First-principles data

monoclinic C13H19NO4 (No. 4); r2SCAN+rVV10 shifted to the HSE06 gap; n(0) 1.67; optical dielectric constant 2.80; index of refraction at 589 nm 1.70; Δn(λ → ∞) 0.129; double refraction for 589 nm light 0.143; Vd 39
rhombohedral Ag3TiF7 (No. 160); DFT (r2SCAN); ΔHf -2.31 eV atom⁻¹
monoclinic AuRuTe4 (No. 10); r2SCAN+rVV10; wavelength of the reflectance dip 460 nm; reflectance at the dip 46 %
monoclinic Cs3La2US6 (No. 12); r2SCAN+rVV10; net magnetic moment μ 0.00 μB per atom